Computed values

InGaZnO<sub>4</sub> in a low-density amorphous state at 5.24 g/cm³, O atom (neighbours Ga at 2.02 Å (which has 5 O), Ga at 2.08 Å (4 O), In at 2.14 Å (4 O), In at 2.24 Å (5 O)), undefected host, quenched structure no. 3, broadening width 1 eV, energies corrected to reproduce the experimental peak in ZnO | r2SCAN with half a core hole (remark: such values missed their lab check; a learned potential made the glass) | onset of the O K-edge absorption (where the cross-section reaches 0.25 Mb): 531.30 eV | centroid of the O K-edge absorption (over 528 to 548 eV): 538.54 eV | peak energy of the O K-edge absorption (1st of 5 peaks): 532.8 eV | peak energy of the O K-edge absorption (2nd of 5 peaks): 536.0 eV | peak energy of the O K-edge absorption (3rd of 5 peaks): 538.1 eV | peak energy of the O K-edge absorption (4th of 5 peaks): 540.9 eV